First-principles data

monoclinic ZrO2 (P21/c), Pd on Zr's site, charge +2, spin 1, about C1 symmetry, nucleus: Zr with 7 O at 2.03 to 2.33 Å, 2.33 Å from the atom with the most spin by HSE (remark: not checked against measurements; a lower, rearranged state exists) -> quadrupole coupling eQVzz/h of ⁹¹Zr -48.3 MHz, field-gradient asymmetry η 0.25